With PBEsol, we obtain for the (010) RuPtO4 surface (#14) (thickness t = 4.5 Å) a density of states within about 0.2 eV of the Fermi level of 0.884 states/eV per atom. Calculations on the (001) surface of La3GeS2 (Immm) (18.8 Å film) with LDA yield a density of states within about 0.2 eV of the Fermi level of 0.384 states/eV per atom. With HSE12, we obtain for the (100) surface of CaZnGa3 (I-4m2) (6.2 Å film) (remark: doubtful) a density of states within about 0.2 eV of the Fermi level of 0.361 states/eV per atom. With PBEsol, we obtain for the (001) CaLaSi2 surface (#63) (thickness t = 13.1 Å) a density of states within about 0.2 eV of the Fermi level of 0.482 states/eV per atom.